Calculated properties

We ran PET-OMat-S (machine-learned potential) on Ag4Pt4Bi in I4/mmm and found that its VRH shear modulus G is 31.06 GPa, its modulus of elasticity (Hill average) is 86.06 GPa, its elastic tensor component C11 is 172.2 GPa, its elastic tensor component C12 is 100.5 GPa, its elastic tensor component C13 is 104.9 GPa and its elastic tensor component C33 is 160.1 GPa.

When intermetallic Ta₈Hg in #139 is calculated with PET-OMAD-S (machine-learned potential), the frequency of the lowest Γ-point optical mode (negative values denote imaginary frequencies) is 54.25 cm-1.

When L10 PdFe in #123 (parallel spin alignment) is calculated with SCAN+rVV10, the magnetic moment is 1.74 μB/atom. Experiment gives PdFe (disordered fcc, Fm-3m) a saturation moment per atom of 1.5 μB (298 K, atomically disordered).

We ran PET-OMat-S (machine-learned potential) on Mg₄GeTeSe₄ in #87 (remark: without LO-TO splitting) and found that its maximum zone-center phonon frequency (no LO-TO splitting) is 231 cm-1.

We ran LDA on strontium oxide (Sr₄O₃) in #166 (4 GPa) and found that its density of electronic states g(E) within roughly 0.2 eV on either side of the Fermi level is 0.347 states/eV per atom.

We ran PBEsol on Sc3CuZn2CdSi2 in Amm2 and found that its volume per atom is 16.6 Å³ per atom.

We ran r2SCAN on intermetallic CoPd₃In₂ in #8 and found that its density of electronic states g(E) within roughly 0.4 eV on either side of the Fermi level is 0.452 states/eV per atom, its DOS spin polarization near E_F is -21.28 % and its maximum site-projected spin moment is 1.823 μB.

When intermetallic BaCuIn in #12 is calculated with PET-OMat-S (machine-learned potential), the ΔH_f is -0.24 eV per atom.

When tungsten niobium rhenium telluride (WNbRe₂Te₈) in #44 is calculated with rev-vdW-DF2, the ΔH_f is -0.03 eV per atom.

We ran MN12-L on NiAs-type MgTe in P63/mmc (+2% uniaxial strain along [11-20]) and found that its hole effective mass (harmonic mean over directions) is 0.403 mₑ.

We ran HLE17 on thortveitite-type Sc₂Si₂O₇ (10 GPa) and found that its hole effective mass (harmonic mean over directions) is 3.283 mₑ.

When intermetallic PdNiIn₂Bi in #156 (+1.5% (101̄0) biaxial strain) is calculated with r2SCAN, the volume per atom is 20.9 Å³ per atom.

When Mg2CdSn3O6 in Cm (+6.75% shear strain between [100] and [010]) is calculated with r2SCAN+D3(BJ), the electron effective mass is 0.30 mₑ.

When K5PdAgO2 in P4/mmm (+2% uniaxial strain along [001], other dimensions held) is calculated with MACE-MPA-0 (machine-learned potential), the ΔE vs. the undeformed cell is 1.685 meV/atom and the stress along the uniaxial loading direction (positive for tension) is 0.813 GPa.

When barium vanadium manganese phosphide (BaVMnP₂) in #5 is calculated with MACE-MPA-0 (machine-learned potential), the VRH shear modulus G is 37.83 GPa, the modulus of elasticity (Hill average) is 95.48 GPa, the Γ-point frequency of the computational cell's topmost phonon branch is 322.2 cm-1, the ΔE relative to the I4̄m2 configuration is 7.062 meV/atom, the Voigt-Reuss-Hill Poisson ratio ν_VRH is 0.262 and the longitudinal acoustic velocity (polycrystalline average) is 4.790 km s⁻¹.

We ran r2SCAN on intermetallic Sc₄ZrAg in #123 (+0.8% (001) biaxial strain) and found that its density of electronic states g(E) within roughly 0.2 eV on either side of the Fermi level is 1.381 states/eV per atom, its ΔE vs. the undeformed cell is 0.673 meV/atom and its average in-plane stress (tensile positive) is 0.586 GPa.

When intermetallic Cd₂LaPt in #63 is calculated with AM05, the density of electronic states g(E) within roughly 0.2 eV on either side of the Fermi level is 0.430 states/eV per atom.

When In₄PAsSb₂ in #39 (1 GPa) is calculated with GAM, the volume per atom is 32.4 Å³ per atom.

We ran SOGGA on silver gold tin antimonide (AgAu₅Sn₄Sb₄) in #2 (2 GPa) and found that its density of electronic states g(E) within roughly 0.4 eV on either side of the Fermi level is 0.378 states/eV per atom.

We ran r2SCAN on CuGdSTe in #166 (+1% uniaxial deformation along [0001]) and found that its magnetic moment is 1.75 μB/atom.

When chromium fluoride (CrF₆) in #148 is calculated with r2SCAN+rVV10, the volume per atom is 11.7 Å³ per atom.

When Ca₃AsBrCl₂ in #123 is calculated with PBEsol, the bulk modulus K is 40 GPa.

When niobium sulfide (NbS₂) in #187 is calculated with r2SCAN+D3(BJ), the volume per atom is 20.9 Å³ per atom.

When ZrFeRhIn in F-43m is calculated with RPA@r2SCAN, the ΔH_f is -0.47 eV per atom.